Simulation summary

1. wurtzite ZnO (P63mc), Sr on Zn's site, neutral: DFT-PBEsol nearest-neighbor Sr–O distance (3 O atoms) 2.28 Å, harmonic strontium–oxygen stretch constant for the 3 closest oxygen atoms 7.1 eV/Å², 4th shortest Sr–O interatomic distance 2.33 Å, bond-stretching force constant k between Sr and its 4th closest O atom 5.8 eV/Å²